## RaCa2As2 (P-3m1), (10-11) surface, 11.2 Å film
DFT-HSE06 results
surface energy σ: 0.43 J/m²